ZnSe (P4$_{2}$/mnm, no. 136); HSE06 hybrid DFT; computed bandgap 2.57 eV [experiment: ZnSe (phase not stated): band gap 2.7 eV (300 K, direct; zincblende and wurtzite not distinguished)]
MoPtAl$_{2}$ (P4/mmm, no. 123); PET-MAD-S 1.6 (machine-learned potential) (remark: doubtful: it relaxed to a cell whose proportions differ from the given one's by over 8%); lowest Γ-point phonon frequency excluding acoustic modes (imaginary reported as negative) 111.4 cm⁻¹
beta-Al$_{2}$TiO$_{5}$ (Cmcm, no. 63); DFT (PBEsol); computed E$_{g}$^dir 3.296 eV
BeZnTe2 (I-42d); r2SCAN meta-GGA; computed bandgap 2.38 eV
LaAgPdAu (Pmmm), on the lattice of LaRhPdAu; HSE06 hybrid DFT; N(E) within ~0.2 eV of E$_{F}$ 0.560 states/eV per atom; mean Fermi velocity ⟨v$_{F}$⟩ 4.988 10⁵ m/s
In$_{2}$AlN$_{2}$Sb (P3m1, no. 156); r2SCAN meta-GGA; crystallographic density D$_{x}$ 5.885 g/cm^3; average nearest-neighbor distance 2.143 Å; unit-cell parameter a 3.485 Å; lattice constant c 21.80 Å; avg. NN distance at the Sb site (4 neighbors) 2.996 Å
VWSb$_{4}$ (Cm, no. 8); r2SCAN meta-GGA; avg. NN distance at the W site (9 neighbors) 2.871 Å
ZrNbRuN3 (P6322); PBEsol+DMFT; maximum PM-phase persistent d-shell moment 0.170 μB; largest instantaneous d-shell moment m$_{inst}$ 1.566 μB; ratio of the quasiparticle effective mass to the band mass 1.162